At the DFT-PBE level, a (101)-oriented surface of copper(II) oxide (P4_2/mmc) (7.7-Å-thick slab) shows a surface energy σ of 0.61 J m-2. According to SevenNet-l3i5 (machine-learned potential), a (111)-oriented surface of Al3Rh (Pm-3m) (4.4-Å-thick slab) has a surface energy σ of 0.86 J m-2. At the DFT-PBEsol level, a (110)-oriented surface of PbCoNb (F-43m) (4.2-Å-thick slab) shows a surface energy σ of 1.76 J m-2. According to DFT-r2SCAN, a (101)-oriented surface of bismuth oxyselenide (I4/mmm) (3.7-Å-thick slab) has a surface energy σ of 0.39 J m-2. At the BLYP level, a (100)-oriented surface of NbCoO4 (C2/m) (17.3-Å-thick slab) (remark: doubtful: it includes the strain energy of another functional's geometry) shows a surface energy σ of 1.10 J m-2. According to WC, a (001)-oriented surface of zinc metastannate (C2/m) (7.6-Å-thick slab) (remark: doubtful: it includes the strain energy of another functional's geometry) has a surface energy σ of 0.96 J m-2. At the DFT-PBEsol level, the (110) surface of CaH2 (Fm-3m) (22.8 Å film) shows a surface energy σ of 0.64 J m-2. According to DFT-PBE, a (010)-oriented surface of PtHfSi2 (Pmc2_1) (6.8-Å-thick slab) (remark: doubtful: it includes the strain energy of another functional's geometry) has a surface energy σ of 2.41 J m-2.